hexagonal niobium(II) sulfide (P-6m2, No. 187), under biaxial strain of +1% in the (10-10) plane by rev-vdW-DF2 (remark: without LO-TO splitting) -> highest-frequency Γ mode without LO–TO splitting 352 1/cm
monoclinic Y2Cu2Te3S (Cm, No. 8) by DFT (PBEsol) -> transverse elastic wave velocity in the polycrystal 2.256 km s⁻¹, Debye temperature (elastic) 257.6 K
hexagonal titanium monosulphide (P6_3/mmc, No. 194), under +4.5% shear between [11-20] and [1-100] by vdW-DF2 -> density of states within about 0.2 eV of the Fermi energy 0.818 states/eV per atom, Fermi velocity averaged over the Fermi surface 2.355 10⁵ m/s, energy relative to the unstrained structure 3.731 meV atom⁻¹, shearing stress (τ) 1.962 GPa
monoclinic Zr2NiSn intermetallic (P2_1/m, No. 11) by MACE-MPA-0 (machine-learned potential) (remark: without LO-TO splitting) -> highest-frequency Γ mode without LO–TO splitting 180 1/cm
monoclinic Ag2B2S3Se (C2, No. 5) by PET-OMat-S (machine-learned potential) -> K0 84 GPa
YInAl2N4 (I-4), +3% biaxial strain in the (001) plane by HSE06 hybrid DFT -> V/N 13.2 Å³/atom
tetragonal LaAg2Al2 intermetallic (I4/mmm, No. 139), under biaxial strain of +0.75% in the (110) plane by r2SCAN meta-GGA -> calculated Eg 0.00 eV
CdHgSTe (Cm), +3.6% shear strain between [010] and [001] by optB88-vdW -> energy relative to the unstrained structure 1.610 meV atom⁻¹, shearing stress (τ) 0.435 GPa
Hf2AlN3 (Immm), on the lattice of Hf2ZrN3 by DFT (PBEsol) -> lowest optical-branch frequency at the BZ center (negative for an imaginary mode) 68.71 1/cm
tetragonal BaZn3Al intermetallic (I4mm, No. 107) by DFT (PBEsol) -> density of states within about 0.2 eV of the Fermi energy 0.647 states/eV per atom, G_Hill 21.34 GPa, aggregate Young's modulus Y (VRH) 56.29 GPa, single-crystal elastic constant C11 99.75 GPa, single-crystal elastic constant C12 10.66 GPa, single-crystal elastic constant C13 45.17 GPa
rhombohedral lanthanum rhodium fluoride (LaRhF6) (R-3, No. 148) by HISS -> calculated minimum direct energy gap 5.882 eV
Zn2STe (R3m), +3% biaxial strain in the (10-10) plane by r2SCAN meta-GGA -> energy relative to the unstrained structure 14.56 meV atom⁻¹, mean in-plane stress (negative in compression) 3.169 GPa
rhombohedral indium gallium aluminum nitride (In3GaAlN5) (R3m, No. 160) by PET-OMat-S (machine-learned potential) -> K0 136 GPa
YScCu2O4 (P-3m1) by MACE-MPA-0+D3(BJ) (machine-learned potential) -> V/N 14.1 Å³/atom
rhombohedral Hg3Zn2S4Te (R3m, No. 160) by r2SCAN meta-GGA (remark: without LO-TO splitting) -> highest-frequency Γ mode without LO–TO splitting 327 1/cm
Hf2PdSi2 (Immm) by DFT (PBEsol) -> V/N 16.2 Å³/atom